crystal & case & functional & remark & activation barrier (from the adsorbed state) [eV] & transition-state energy (relative to the separated reactants) [eV] & reverse barrier [eV] & overall barrier (largest rise from any state to a later one) [eV] \\
\hline
hydroxylated α-cristobalite SiO2(101) with 4.9 single silanols per nm² & reaction O-GeMe3* + O3 → O-GeMe2(OOOMe)* (oxidant's insertion; following O-H* + GeMe4 → O-GeMe3* + CH4; the grafted Ge is bonded to one O of the surface), slab model with a 1.63 nm² lateral cell & HSE06-D3(BJ)//r²SCAN+rVV10 & not checked against measurements; one determinant describes ozone poorly & 1.14 & 0.96 & 3.38 & 1.14 \\